Simulation summary

According to scalar-relativistic Hartree-Fock, an isolated pair of neutral Au and Tl atoms (lowest electronic state found, classical scattering by the repulsive part of the potential, by centre-of-mass energy) (remark: not checked against measurements) has a transport cross section at 100 eV of 6.27 Å², a transport cross section at 300 eV of 4.14 Å², a transport cross section at 1000 eV of 2.42 Å² and a transport cross section at 3000 eV of 1.40 Å².

According to scalar-relativistic LDA, an isolated neutral Al–Sc atom pair (lowest-lying state found, classical elastic scattering, repulsive part of the interaction, vs. relative kinetic energy) (remark: not checked against measurements) has a transport cross section at 100 eV of 3.20 Å², a transport cross section at 300 eV of 1.73 Å², a transport cross section at 1000 eV of 0.755 Å² and a transport cross section at 3000 eV of 0.332 Å².

According to scalar-relativistic PBE0, an isolated neutral K–Fe atom pair (lowest-lying state found, classical elastic scattering, repulsive part of the interaction, vs. relative kinetic energy) (remark: not checked against measurements) has a transport cross section at 100 eV of 3.07 Å², a transport cross section at 300 eV of 1.81 Å², a transport cross section at 1000 eV of 0.965 Å² and a transport cross section at 3000 eV of 0.461 Å².

At the scalar-relativistic PBE0 level, an isolated pair of neutral N and Ta atoms (lowest electronic state found, classical scattering by the repulsive part of the potential, by centre-of-mass energy) (remark: not checked against measurements) shows a transport cross section at 100 eV of 2.63 Å², a transport cross section at 300 eV of 1.65 Å², a transport cross section at 1000 eV of 0.849 Å² and a transport cross section at 3000 eV of 0.406 Å².

According to scalar-relativistic LDA, an isolated neutral He–Sc atom pair (lowest-lying state found, classical elastic scattering, repulsive part of the interaction, vs. relative kinetic energy) (remark: not checked against measurements) has a transport cross section at 100 eV of 1.26 Å², a transport cross section at 300 eV of 0.576 Å², a transport cross section at 1000 eV of 0.210 Å² and a transport cross section at 3000 eV of 0.0646 Å².

At the scalar-relativistic ωB97M-V level, an isolated neutral He–Hg atom pair (lowest-lying state found, classical elastic scattering, repulsive part of the interaction, vs. relative kinetic energy) (remark: not checked against measurements) shows a transport cross section at 100 eV of 1.86 Å², a transport cross section at 300 eV of 0.960 Å², a transport cross section at 1000 eV of 0.416 Å² and a transport cross section at 3000 eV of 0.166 Å².

According to scalar-relativistic Hartree-Fock, an isolated neutral Ca–Cs atom pair (lowest-lying state found, classical elastic scattering, repulsive part of the interaction, vs. relative kinetic energy) (remark: not checked against measurements) has a transport cross section at 100 eV of 5.48 Å², a transport cross section at 300 eV of 3.11 Å², a transport cross section at 1000 eV of 1.50 Å² and a transport cross section at 3000 eV of 0.741 Å².

At the scalar-relativistic LDA level, an isolated pair of neutral F and S atoms (lowest electronic state found, classical scattering by the repulsive part of the potential, by centre-of-mass energy) (remark: not checked against measurements) shows a transport cross section at 100 eV of 2.02 Å², a transport cross section at 300 eV of 1.22 Å², a transport cross section at 1000 eV of 0.522 Å² and a transport cross section at 3000 eV of 0.209 Å².

At the scalar-relativistic CCSD(T) level, an isolated neutral N–Sc atom pair (lowest-lying state found, classical elastic scattering, repulsive part of the interaction, vs. relative kinetic energy) (remark: not checked against measurements; less sure, as one determinant describes the pair poorly) shows a transport cross section at 100 eV of 1.98 Å².

According to scalar-relativistic r2SCAN, an isolated neutral Cu–I atom pair (lowest-lying state found, classical elastic scattering, repulsive part of the interaction, vs. relative kinetic energy) (remark: not checked against measurements) has a transport cross section at 100 eV of 4.31 Å², a transport cross section at 300 eV of 2.81 Å², a transport cross section at 1000 eV of 1.58 Å² and a transport cross section at 3000 eV of 0.832 Å².

According to scalar-relativistic MP2, an isolated neutral P–V atom pair (lowest-lying state found, classical elastic scattering, repulsive part of the interaction, vs. relative kinetic energy) (remark: not checked against measurements; less sure, as one determinant describes the pair poorly) has a transport cross section at 100 eV of 3.08 Å², a transport cross section at 300 eV of 1.85 Å², a transport cross section at 1000 eV of 0.857 Å² and a transport cross section at 3000 eV of 0.382 Å².

At the scalar-relativistic PBE0 level, an isolated neutral Y–I atom pair (lowest-lying state found, classical elastic scattering, repulsive part of the interaction, vs. relative kinetic energy) (remark: not checked against measurements) shows a transport cross section at 100 eV of 5.88 Å², a transport cross section at 300 eV of 3.55 Å², a transport cross section at 1000 eV of 1.90 Å² and a transport cross section at 3000 eV of 1.01 Å².

At the scalar-relativistic CCSD(T) level, an isolated neutral K–La atom pair (lowest-lying state found, classical elastic scattering, repulsive part of the interaction, vs. relative kinetic energy) (remark: not checked against measurements; less sure, as one determinant describes the pair poorly) shows a transport cross section at 3000 eV of 0.725 Å².

At the scalar-relativistic CCSD(T) level, an isolated neutral Rh–Re atom pair (lowest-lying state found, classical elastic scattering, repulsive part of the interaction, vs. relative kinetic energy) (remark: not checked against measurements; less sure, as one determinant describes the pair poorly) shows a transport cross section at 100 eV of 4.82 Å².

At the scalar-relativistic PBE0 level, an isolated neutral Cu–As atom pair (lowest-lying state found, classical elastic scattering, repulsive part of the interaction, vs. relative kinetic energy) (remark: not checked against measurements) shows a transport cross section at 100 eV of 3.60 Å², a transport cross section at 300 eV of 2.31 Å², a transport cross section at 1000 eV of 1.27 Å² and a transport cross section at 3000 eV of 0.645 Å².

According to scalar-relativistic PBE0, an isolated neutral Cd–Xe atom pair (lowest-lying state found, classical elastic scattering, repulsive part of the interaction, vs. relative kinetic energy) (remark: not checked against measurements) has a transport cross section at 100 eV of 5.68 Å², a transport cross section at 300 eV of 3.65 Å², a transport cross section at 1000 eV of 2.08 Å² and a transport cross section at 3000 eV of 1.12 Å².

According to scalar-relativistic LDA, an isolated pair of neutral P and Ba atoms (lowest electronic state found, classical scattering by the repulsive part of the potential, by centre-of-mass energy) (remark: not checked against measurements) has a transport cross section at 100 eV of 4.64 Å², a transport cross section at 300 eV of 2.72 Å², a transport cross section at 1000 eV of 1.32 Å² and a transport cross section at 3000 eV of 0.631 Å².

According to scalar-relativistic r2SCAN, an isolated neutral P–Br atom pair (lowest-lying state found, classical elastic scattering, repulsive part of the interaction, vs. relative kinetic energy) (remark: not checked against measurements) has a transport cross section at 100 eV of 3.75 Å², a transport cross section at 300 eV of 2.14 Å², a transport cross section at 1000 eV of 1.05 Å² and a transport cross section at 3000 eV of 0.491 Å².

According to scalar-relativistic CCSD(T), an isolated pair of neutral P and Ar atoms (lowest electronic state found, classical scattering by the repulsive part of the potential, by centre-of-mass energy) (remark: not checked against measurements) has a transport cross section at 100 eV of 3.38 Å², a transport cross section at 300 eV of 1.86 Å², a transport cross section at 1000 eV of 0.797 Å² and a transport cross section at 3000 eV of 0.340 Å².

At the scalar-relativistic LDA level, an isolated neutral Sc–Ru atom pair (lowest-lying state found, classical elastic scattering, repulsive part of the interaction, vs. relative kinetic energy) (remark: not checked against measurements) shows a transport cross section at 100 eV of 3.56 Å², a transport cross section at 300 eV of 2.34 Å², a transport cross section at 1000 eV of 1.32 Å² and a transport cross section at 3000 eV of 0.668 Å².

According to scalar-relativistic Hartree-Fock, an isolated neutral Zr–Lu atom pair (lowest-lying state found, classical elastic scattering, repulsive part of the interaction, vs. relative kinetic energy) (remark: not checked against measurements) has a transport cross section at 100 eV of 5.02 Å², a transport cross section at 300 eV of 3.21 Å², a transport cross section at 1000 eV of 1.83 Å² and a transport cross section at 3000 eV of 1.02 Å².

At the scalar-relativistic r2SCAN level, an isolated neutral Cs–Hg atom pair (lowest-lying state found, classical elastic scattering, repulsive part of the interaction, vs. relative kinetic energy) (remark: not checked against measurements) shows a transport cross section at 100 eV of 6.14 Å², a transport cross section at 300 eV of 3.99 Å², a transport cross section at 1000 eV of 2.34 Å² and a transport cross section at 3000 eV of 1.30 Å².

According to scalar-relativistic LDA, an isolated pair of neutral Cl and Mn atoms (lowest electronic state found, classical scattering by the repulsive part of the potential, by centre-of-mass energy) (remark: not checked against measurements) has a transport cross section at 100 eV of 3.00 Å², a transport cross section at 300 eV of 1.80 Å², a transport cross section at 1000 eV of 0.917 Å² and a transport cross section at 3000 eV of 0.426 Å².

At the scalar-relativistic ωB97M-V level, an isolated neutral Cu–W atom pair (lowest-lying state found, classical elastic scattering, repulsive part of the interaction, vs. relative kinetic energy) (remark: not checked against measurements) shows a transport cross section at 100 eV of 4.17 Å², a transport cross section at 300 eV of 2.71 Å², a transport cross section at 1000 eV of 1.58 Å² and a transport cross section at 3000 eV of 0.895 Å².